Formula	Space group	System	Functional	Remark	Result
monoclinic Nb6C2ON3	Cm	-	r2SCAN	-	electronic density of states near the Fermi level (within about 0.4 eV) 0.143 states/eV per atom; largest normal-mode wavenumber at the simulation cell's Brillouin-zone center 716.8 cm^-1; mixing enthalpy with respect to Amm2 Nb3CN2 and Amm2 Nb3CO2 -53.02 meV per atom
orthorhombic LaCu2Hg2	Fmmm	-	PBEsol	-	electronic density of states near the Fermi level (within about 0.4 eV) 0.611 states/eV per atom; largest normal-mode wavenumber at the simulation cell's Brillouin-zone center 238.8 cm^-1
tetragonal YRhPb	P4/nmm	-	HSE03	-	electronic density of states near the Fermi level (within about 0.4 eV) 0.499 states/eV per atom
tetragonal La3Y3Au4Zn2	I4/mmm	-	vdW-DF-C09	-	electronic density of states near the Fermi level (within about 0.4 eV) 0.823 states/eV per atom
monoclinic Ca4CuAu3Ga2	Cm	-	r2SCAN	-	electronic density of states near the Fermi level (within about 0.4 eV) 0.448 states/eV per atom; largest normal-mode wavenumber at the simulation cell's Brillouin-zone center 210.8 cm^-1; mixing enthalpy with respect to Immm Ca2Cu2Ga and Immm Ca2Au2Ga -9.734 meV per atom
tetragonal Pd2AgGa	P4/mmm	-	AM05	-	electronic density of states near the Fermi level (within about 0.4 eV) 0.298 states/eV per atom
tetragonal Pb3W2N6	I4/mmm	-	optB88-vdW	-	electronic density of states near the Fermi level (within about 0.4 eV) 0.103 states/eV per atom
hexagonal ReOs7	P-6m2	-	r2SCAN	-	electronic density of states near the Fermi level (within about 0.4 eV) 0.545 states/eV per atom; Voigt–Reuss–Hill shear modulus 276.7 GPa; isotropic Young's modulus in the Voigt–Reuss–Hill (VRH) scheme 684.4 GPa; largest normal-mode wavenumber at the simulation cell's Brillouin-zone center 216.3 cm^-1; alloy formation energy referenced to the P63/mmc phases of rhenium and osmium -46.59 meV per atom; Poisson's ratio (Hill) 0.237
monoclinic Ba4AgAu3Sb4	C2	-	r2SCAN	-	electronic density of states near the Fermi level (within about 0.4 eV) 0.175 states/eV per atom; mixing enthalpy with respect to I41md BaAgSb and I41md BaAuSb 1.343 meV per atom
tetragonal Ba3Lu2O7	I4/mmm	at 12 GPa	r2SCAN	-	electronic density of states near the Fermi level (within about 0.4 eV) 0.638 states/eV per atom
Ca3W2N6	I4/mmm	-1.2% biaxial strain in the (001) plane	MS2	-	electronic density of states near the Fermi level (within about 0.4 eV) 0.093 states/eV per atom
monoclinic MgCdGe4	P2/m	-	mBEEF	-	electronic density of states near the Fermi level (within about 0.4 eV) 0.246 states/eV per atom
triclinic copper(II) orthovanadate (Cu3V2O8)	P-1	-	PBEsol	doubtful: it relaxed to a cell whose proportions differ from the given one's by over 8%	electronic density of states near the Fermi level (within about 0.4 eV) 0.319 states/eV per atom; spin polarization around the Fermi energy -37.27 %; largest atomic spin magnetic moment 0.505 Bohr magnetons
cubic Ti3GaC	Pm-3m	-	HSE06	-	electronic density of states near the Fermi level (within about 0.4 eV) 0.443 states/eV per atom
monoclinic Ba2SrLaO4	C2/m	-	HSE06	-	electronic density of states near the Fermi level (within about 0.4 eV) 0.208 states/eV per atom; largest normal-mode wavenumber at the simulation cell's Brillouin-zone center 374.8 cm^-1; mixing enthalpy with respect to C2/m Ba3LaO4 and C2/m Sr3LaO4 -9.967 meV per atom
Sr4Sc4In3Ga	I4mm	-2% uniaxial strain along [110]	r2SCAN	-	electronic density of states near the Fermi level (within about 0.4 eV) 0.584 states/eV per atom; strain energy E_s 2.500 meV per atom; uniaxial tensile stress (negative in compression) -1.201 GPa
orthorhombic nickel germanide	Pnma	-	rVV10	-	electronic density of states near the Fermi level (within about 0.4 eV) 0.365 states/eV per atom
monoclinic Sn4Te4SeS	P2/m	-	HSE06	-	electronic density of states near the Fermi level (within about 0.4 eV) 0.375 states/eV per atom
rhombohedral WAl5	R-3c	-	HISS	-	electronic density of states near the Fermi level (within about 0.4 eV) 0.220 states/eV per atom
V2STe3	P-3m1	-	optPBE-vdW	-	electronic density of states near the Fermi level (within about 0.4 eV) 0.600 states/eV per atom; spin polarization around the Fermi energy -5.47 %; largest atomic spin magnetic moment 0.962 Bohr magnetons
Hf2In	P63/mmc	-	BEEF-vdW	-	electronic density of states near the Fermi level (within about 0.4 eV) 1.006 states/eV per atom; largest normal-mode wavenumber at the simulation cell's Brillouin-zone center 172.8 cm^-1
CsCl-type LiPd	-	-	LDA	-	electronic density of states near the Fermi level (within about 0.4 eV) 0.341 states/eV per atom
Co2AgAl	Fmmm	-	r2SCAN	-	electronic density of states near the Fermi level (within about 0.4 eV) 0.474 states/eV per atom; spin polarization around the Fermi energy -29.83 %; largest normal-mode wavenumber at the simulation cell's Brillouin-zone center 302.4 cm^-1; largest atomic spin magnetic moment 1.691 Bohr magnetons
monoclinic Ti4MoWAl6	C2/m	-	LDA	-	electronic density of states near the Fermi level (within about 0.4 eV) 0.630 states/eV per atom